First-principles data

We ran HISS on Cu3Al5 (Fmm2, no. 42) and found that its density of states within about 0.2 eV of the Fermi level is 0.234 states/eV per atom.
We ran optB86b-vdW on HfRuCuSi2 (I-4m2, no. 119) (+1.5% equibiaxial strain in (001)) and found that its density of states within about 0.2 eV of the Fermi level is 0.642 states/eV per atom.
We ran SG4 on NiMgGe (P4/nmm, no. 129) (fixed NiAlGe cell) and found that its density of states within about 0.2 eV of the Fermi level is 0.504 states/eV per atom.
When ZrVW4 (F-43m, no. 216) is calculated with GGA-PBEsol, the density of states within about 0.2 eV of the Fermi level is 0.653 states/eV per atom, the shear modulus (Hill average) is 89.56 GPa, the Young's modulus (Hill average) is 238.5 GPa, the elastic constant C11 is 332.8 GPa, the elastic constant C12 is 187.1 GPa and the elastic constant C44 is 102.8 GPa.
When Nb2AlC (R-3m, no. 166) (+3% biaxial strain in (0001), no Poisson relaxation) is calculated with r²SCAN, the density of states within about 0.2 eV of the Fermi level is 0.528 states/eV per atom, the mean Fermi velocity is 4.351 10⁵ m/s, the energy relative to the unstrained cell is 31.10 meV/atom and the mean in-plane stress, positive in tension is 10.66 GPa.
We ran r²SCAN on CaZnSi (Imma, no. 74) and found that its density of states within about 0.2 eV of the Fermi level is 0.296 states/eV per atom, its Drude plasma energy (mean over directions) is 5.201 eV and its resistivity times mean free path, ρλ (mean over directions) is 15.80 10⁻¹⁶ Ω m².
We ran GGA-PBEsol on Zr2InN (P6_3/mmc, no. 194) (+1% equibiaxial strain in (11-20)) and found that its density of states within about 0.2 eV of the Fermi level is 0.411 states/eV per atom, its energy relative to the unstrained cell is 2.906 meV/atom and its mean in-plane stress, positive in tension is 2.729 GPa.
When LaTiN2 (P4/mmm, no. 123) (fixed LaMoN2 cell) is calculated with r2SCAN+SOC, the density of states within about 0.2 eV of the Fermi level is 0.370 states/eV per atom and the mean Fermi velocity is 3.331 10⁵ m/s.
When TaNi4Al5 (P4/mmm) is calculated with r²SCAN, the density of states within about 0.2 eV of the Fermi level is 0.370 states/eV per atom.
When Zr2GaN (P6_3/mmc, no. 194) is calculated with HSE06, the density of states within about 0.2 eV of the Fermi level is 0.276 states/eV per atom.
We ran HSE06 on Ti4CuAl3 (P3m1, no. 156) and found that its density of states within about 0.2 eV of the Fermi level is 0.560 states/eV per atom.
We ran TM on SrAg2Sn2 (I4/mmm, no. 139) and found that its density of states within about 0.2 eV of the Fermi level is 0.340 states/eV per atom.